Calculated properties

- gas-phase dissociative electron attachment e⁻ + SeEtF → SeF⁻ + C2H5: CCSD(T)//ωB97X-D3(BJ) (remark: not checked against measurements) E$_{th}$ (thermochemical, 0 K) 0.46 eV
- reaction SiHFClBr(g) + e⁻ → SiHFBr(g) + Cl⁻(g): B2GP-PLYP-D3(BJ)//ωB97X-D3(BJ) (remark: not checked against measurements) E$_{th}$ (thermochemical, 0 K) 1.23 eV
- gas-phase ion-pair formation e⁻ + Se(NH2)(OiPr) → Se(NH2)⁻ + OiPr⁺ (rearranged) + e⁻: B2GP-PLYP-D3(BJ)//ωB97X-D3(BJ) (remark: not checked against measurements) E$_{th}$ (thermochemical, 0 K) 6.60 eV
- gas-phase ion-pair formation e⁻ + GeMe3Cl → GeMe3⁺ + Cl⁻ + e⁻: ωB97M-V//ωB97X-D3(BJ) (remark: not checked against measurements) E$_{th}$ (thermochemical, 0 K) 7.15 eV